With r2SCAN+rVV10 shifted to the HSE06 gap, we obtain for Zn(IO3)(OH) (space group Cc) a static index of refraction (electronic only) of 1.86, a clamped-ion dielectric permittivity ε(∞) of 3.46, an optical constant n at 589 nm of 1.90, a static electronic birefringence of 0.102, a birefringence at 589 nm of 0.111 and an Abbe number (ν_d) of 29. With r2SCAN+rVV10 shifted to the HSE06 gap, we obtain for BaCaMgBr6 (space group P-31c) a static index of refraction (electronic only) of 1.77, a clamped-ion dielectric permittivity ε(∞) of 3.12, an optical constant n at 589 nm of 1.80, a static electronic birefringence of 0.012, a birefringence at 589 nm of 0.013 and an Abbe number (ν_d) of 34. With r2SCAN shifted to the HSE06 gap, we obtain for SrGd2F8 (space group C2/m) a static index of refraction (electronic only) of 1.53, a clamped-ion dielectric permittivity ε(∞) of 2.33, an optical constant n at 589 nm of 1.53, a static electronic birefringence of 0.026, a birefringence at 589 nm of 0.027 and an Abbe number (ν_d) of 120. Calculations on Na6UO6 (space group R-3) with r2SCAN shifted to the HSE06 gap with spin–orbit coupling yield a static index of refraction (electronic only) of 1.72, a clamped-ion dielectric permittivity ε(∞) of 2.96, an optical constant n at 589 nm of 1.76, a static electronic birefringence of 0.015, a birefringence at 589 nm of 0.017 and an Abbe number (ν_d) of 29. Calculations on K2Cu2PaSe4 (space group C2/m) with r2SCAN+rVV10 shifted to the HSE06 gap yield a static index of refraction (electronic only) of 2.42, a clamped-ion dielectric permittivity ε(∞) of 5.86, an optical constant n at 589 nm of 2.61, a static electronic birefringence of 0.232, a birefringence at 589 nm of 0.307 and a direct optical absorption onset E_onset at 1 μm⁻¹ of 2.13 eV. With r2SCAN shifted to the HSE06 gap with spin–orbit coupling, we obtain for PbNp2O8 (space group C2/m) a static index of refraction (electronic only) of 2.47, a clamped-ion dielectric permittivity ε(∞) of 6.10, an optical constant n at 589 nm of 3.01, a static electronic birefringence of 0.488, a birefringence at 589 nm of 1.198 and a direct optical absorption onset E_onset at 1 μm⁻¹ of 2.00 eV. With r2SCAN+rVV10 shifted to the HSE06 gap, we obtain for C6H16O4SSn (space group P-1) a static index of refraction (electronic only) of 1.60, a clamped-ion dielectric permittivity ε(∞) of 2.57, an optical constant n at 589 nm of 1.62, a static electronic birefringence of 0.053, a birefringence at 589 nm of 0.059 and an Abbe number (ν_d) of 55. With r2SCAN+rVV10 shifted to the HSE06 gap, we obtain for LaCe3O4Br4 (space group Amm2) a static index of refraction (electronic only) of 1.96, a clamped-ion dielectric permittivity ε(∞) of 3.83, an optical constant n at 589 nm of 1.99, a static electronic birefringence of 0.040, a birefringence at 589 nm of 0.042 and an Abbe number (ν_d) of 46. Calculations on KNaTiBr6 (space group P312) with r2SCAN+rVV10 shifted to the HSE06 gap yield a static index of refraction (electronic only) of 1.95, a clamped-ion dielectric permittivity ε(∞) of 3.79, an optical constant n at 589 nm of 2.11, a static electronic birefringence of 0.017, a birefringence at 589 nm of 0.040 and an Abbe number (ν_d) of 5.5. With r2SCAN+U+rVV10 shifted to the HSE06 gap, we obtain for K2Co(C2O4)2·6H2O (space group P2_1/c) a static index of refraction (electronic only) of 1.55, a clamped-ion dielectric permittivity ε(∞) of 2.40, an optical constant n at 589 nm of 1.57, a static electronic birefringence of 0.108, a birefringence at 589 nm of 0.116 and an Abbe number (ν_d) of 50. With r2SCAN shifted to the HSE06 gap, we obtain for Li3ScF6 (space group P-3c1) a static index of refraction (electronic only) of 1.44, a clamped-ion dielectric permittivity ε(∞) of 2.07, an optical constant n at 589 nm of 1.45, a static electronic birefringence of 0.018, a birefringence at 589 nm of 0.018 and an Abbe number (ν_d) of 94. With r2SCAN+U shifted to the HSE06 gap, we obtain for AgNiIrF6 (space group P-31c) a static index of refraction (electronic only) of 1.65, a clamped-ion dielectric permittivity ε(∞) of 2.72, an optical constant n at 589 nm of 1.67, a static electronic birefringence of 0.031, a birefringence at 589 nm of 0.032 and an Abbe number (ν_d) of 37. With r2SCAN+U+rVV10 shifted to the HSE06 gap, we obtain for FrMoBr6 (space group C2/c) a static index of refraction (electronic only) of 2.65, a clamped-ion dielectric permittivity ε(∞) of 7.05, an optical constant n at 589 nm of 1.75, a static electronic birefringence of 0.282, a birefringence at 589 nm of 0.752 and a direct optical absorption onset E_onset at 1 μm⁻¹ of 1.11 eV. With r2SCAN shifted to the HSE06 gap, we obtain for ordered Y2CSe0.5S0.5 (space group P-6m2) a static index of refraction (electronic only) of 3.29, a clamped-ion dielectric permittivity ε(∞) of 10.8, an optical constant n at 589 nm of 3.21, a static electronic birefringence of 0.359, a birefringence at 589 nm of 0.430 and a direct optical absorption onset E_onset at 1 μm⁻¹ of 0.99 eV. Calculations on InRhO3 (space group Pnma) with r2SCAN shifted to the HSE06 gap yield a static index of refraction (electronic only) of 2.63, a clamped-ion dielectric permittivity ε(∞) of 6.89, an optical constant n at 589 nm of 2.87, a static electronic birefringence of 0.022, a birefringence at 589 nm of 0.088 and a direct optical absorption onset E_onset at 1 μm⁻¹ of 2.47 eV. Calculations on Mg2CoI6 (space group P-31m) with r2SCAN+U+rVV10 shifted to the HSE06 gap yield a static index of refraction (electronic only) of 2.11, a clamped-ion dielectric permittivity ε(∞) of 4.45, an optical constant n at 589 nm of 2.19, a static electronic birefringence of 0.043, a birefringence at 589 nm of 0.048 and an Abbe number (ν_d) of 17.